MS1 run on ZrPr2O2 in No. 139 (remark: doubtful: the cells may be in different spin or electronic states, so their differences needn't come from the stated change) finished: density of states within about 0.2 eV of the Fermi energy = 1.494 states/eV per atom
PBEsol run on Sc2FeGe4Sn2 in No. 139 finished: density of states within about 0.2 eV of the Fermi energy = 0.360 states/eV per atom
r2SCAN+SOC run on InPd2Hf in No. 123, +1.6% (001) biaxial strain finished: density of states within about 0.2 eV of the Fermi energy = 0.500 states/eV per atom, average electron speed at the Fermi level = 4.011 10⁵ m/s, strain energy = 5.321 meV per atom, average in-plane stress (tensile positive) = 2.956 GPa
r²SCAN run on ZnTi2N in No. 166, uniaxial strain ∥ [1-100]: +1.6% finished: density of states within about 0.2 eV of the Fermi energy = 0.582 states/eV per atom, average electron speed at the Fermi level = 3.115 10⁵ m/s, strain energy = 2.272 meV per atom, stress along the uniaxial loading direction (positive for tension) = 3.676 GPa
r²SCAN run on PdRuY in No. 74 finished: density of states within about 0.2 eV of the Fermi energy = 0.659 states/eV per atom
PBEsol run on Bi2Sc2TeSe in No. 99, +2% biaxial strain in (100), no Poisson relaxation (remark: doubtful: the cell's symmetry or starting geometry may have kept it from a lower structure) finished: density of states within about 0.2 eV of the Fermi energy = 0.165 states/eV per atom, strain energy = 8.848 meV per atom, average in-plane stress (tensile positive) = 2.615 GPa
LDA run on TiV2S4Se2 in No. 156 finished: density of states within about 0.2 eV of the Fermi energy = 0.601 states/eV per atom, near-EF spin polarization = -34.11 %, maximum local spin moment = 0.717 μ_B
PBEsol run on BiSn2Au in No. 11 finished: density of states within about 0.2 eV of the Fermi energy = 0.501 states/eV per atom
vdW-DF-C09 run on nickel digermanide (NiGe2) in No. 12, uniaxial strain ∥ [100]: +1.5% finished: density of states within about 0.2 eV of the Fermi energy = 0.339 states/eV per atom
LDA run on Rh2CuAl3 in P4/mmm finished: density of states within about 0.2 eV of the Fermi energy = 0.243 states/eV per atom
SG4 run on Sc2LaSi4 in No. 71 finished: density of states within about 0.2 eV of the Fermi energy = 0.428 states/eV per atom
MS-B86bl run on C54 TiSi2 in Fddd finished: density of states within about 0.2 eV of the Fermi energy = 0.354 states/eV per atom
SCAN run on AgPt6Zr in No. 123, -1.2% (001) biaxial strain finished: density of states within about 0.2 eV of the Fermi energy = 0.798 states/eV per atom
PBEsol run on MoCrBaO6 in No. 8 finished: density of states within about 0.2 eV of the Fermi energy = 0.419 states/eV per atom, near-EF spin polarization = 99.69 %, maximum local spin moment = 1.335 μ_B
WC run on monoclinic niobium ditelluride, +4.5% (010) biaxial strain finished: density of states within about 0.2 eV of the Fermi energy = 0.472 states/eV per atom
optB88-vdW run on manganese distannide (MnSn2) in No. 140, +2.4% (110) biaxial strain finished: density of states within about 0.2 eV of the Fermi energy = 0.812 states/eV per atom, near-EF spin polarization = -29.38 %, maximum local spin moment = 2.888 μ_B [experimental value: unstrained MnSn2 (tetragonal, I4/mcm): ordered moment = 2.3 μB (for Mn, neutron diffraction)]